Simulation summary

Crystal, Space group, System, experiment, Method, Remark, Result
ZnSiAsP, I212121, -, -, r²SCAN's bands fitted to HSE06's (with spin-orbit coupling), -, input bandgap (HSE06+SOC) 1.77 eV
Rb2Au3, Immm, -, -, r²SCAN+rVV10, -, ρ 8.92 g/cm^3; energy above the convex hull of competing phases -32 meV per atom; E_coh 2.88 eV/atom; electronic density of states at the Fermi level N(E_F) 0.19 per eV per atom
Ga3O3(PO4), R3m, -, -, BSE on r²SCAN, -, linear dichroism in O K-edge XAS 0.50 Mb; redshift of the first oxygen K-edge peak from the conduction band onset by the Bethe-Salpeter equation -0.4 eV
CaGa2S4, Cccm, -, -, DFT-r2SCAN, -, "lattice contribution to the thermal conductivity along a at 300 K (Boltzmann transport, r2SCAN functional) 5.44 W/(m K); lattice contribution to the thermal conductivity along b at 300 K (Boltzmann transport, r2SCAN meta-GGA) 1.95 W/(m K); κ_L along c at 300 K (r2SCAN-BTE) 1.89 W/(m K); cutoff MFP giving half of the total lattice thermal conductivity at 300 K by the BTE with the r2SCAN meta-GGA 20.1 nm; mean κ_lat at 300 K with no phonon–isotope scattering (r2SCAN phonon BTE) 3.12 W/(m K); r2SCAN BTE 4ph share of heat-carrying phonon scattering at T = 300 K 8.0 %"
SrMg2P2, P-3m1, (10-11) face, -, DFT-r2SCAN, -, ionization energy 3.9 eV
HfTi3N4, Pm-3m, -, -, "Eliashberg theory (on r²SCAN's linear response, with PBEsol's spin-orbit correction)", -, "intrinsic coherence length ξ_0 (r²SCAN, SOC-corrected where applicable) 37 nm; λ_ep⟨(ħω)²⟩ in r²SCAN, including any correction for spin–orbit coupling 1137 meV²; r2SCAN logarithmically averaged phonon energy ħω_log, with the spin-orbit coupling correction if any 27.5 meV"
Hf4TaN4, I4/m, -, -, r²SCAN+rVV10, -, ρ 14.14 g/cm^3; energy above the convex hull of competing phases 75 meV per atom; E_coh 7.74 eV/atom; electronic density of states at the Fermi level N(E_F) 0.27 per eV per atom
cubic perovskite SrSiO3, -, -, SrSiO3 (C2/c): formation enthalpy -1633.9 kJ/mol (298 K), DFT-r2SCAN, -, ΔH_f -3.0 eV/atom
CaV3O8, C2/m, -, -, r²SCAN+U, the magnetic order is undecided, net spin moment 0.1 μB/atom
Ba6Ga3O, Cmc21, -, -, "r²SCAN, with independent particles", -, Im(ñ) of the film at 248 nm 1.50; index of refraction of the film at 248 nm 1.16
Ga2Si2O7, C2/c, "temperature: 300, grain: 50, mass of: O, mass: 70.0", -, "Boltzmann equation in r²SCAN, with O's mass set to 70", -, "direction-averaged κ_L (50 nm grains, 300 K, r²SCAN phonon BTE, one element's mass changed) 3.44 W/(m K)"
LaZnSbO, P4/nmm, -, -, "Meep, on r²SCAN with the gap of HSE06", -, wire grid polarizer contrast ratio at 248 nm 27.7 dB; pass-axis transmittance of the wire grid at 248 nm 49 %
La5AsS4, I4/mmm, -, -, DFT-r2SCAN, -, rms electron velocity at the Fermi level 6.83 10⁵ m/s; Drude plasma frequency for E ∥ a 4.74 eV; plasma energy along the b direction 4.74 eV; c-axis plasma frequency 4.39 eV
Zn3Ta2O8, C2/c, -, -, DFT-r2SCAN, -, ΔH_f -2.4 eV/atom
Tl2Te3, C2/c, (001) face, -, r²SCAN+rVV10, -, surface formation energy 0.3 J/m^2
3R-CuFeO2, -, "gap: HSE06, wavelength: 589, thickness: 50", -, "an independent-particle absorption spectrum (r²SCAN+U, shifted to HSE06's gap)", -, computed absorption onset relative to the band gap 0.19 eV; real refractive index (589 nm) 3.09; Δn at 589 nm 0.402
ZrMn6GaSn5, P-6m2, (0001) face, -, DFT-r2SCAN, -, surface formation energy 0.8 J/m^2
monoclinic SrAl2O4, -, -, -, Boltzmann equation in r²SCAN, -, "proportion of κ_L due to wave-like phonon tunnelling at 300 K (Boltzmann equation, r2SCAN) 20.46 %; κ_ph anisotropy ratio (max/min, 300 K, r2SCAN-BTE) 1.15; r2SCAN phonon thermal conductivity κ_ph in the direction of poorest heat conduction at 300 K 2.51 W/(m K); r2SCAN Boltzmann-equation mean phonon linewidth relative to frequency at 300 K 2.25 %; orientation-averaged phonon thermal conductivity at 300 K from r²SCAN Boltzmann transport calculations 2.73 W/(m K)"
BaAg2SiSe4, I222, -, -, r²SCAN+rVV10, -, net spin moment 0.0 μB/atom
ZrOTe, P4/nmm, -, -, optB86b-vdW, -, net spin moment 0.0 μB/atom
HgIn4P4S, R3m, -, -, DD-r²SCANH with spin-orbit coupling, -, DD-r2SCANH minimum direct gap minus fundamental gap 0.00 eV
ZnAuGaS3, P1, -, -, r²SCAN+rVV10, -, bulk elastic modulus 58 GPa
Sr2YNbO6, P21/c, -, -, r²SCAN+rVV10, -, net spin moment 0.0 μB/atom
Zr6Ge2O, P4/mnc, (100) face, -, DFT-r2SCAN, -, electron work function 3.1 eV